TaN (tantalum nitride) (P-6m2), interstitial P (P_i), most stable site, P takes a site of N and pushes that atom out, P next to 1 N and 6 Ta, host N displaced off the lattice sites by r2SCAN meta-GGA => d_min(P-N) 2.14 Å, d_min(P-Ta) 2.32 Å, off-center displacement of P from the vacancy at the nearest ideal N site 0.01 Å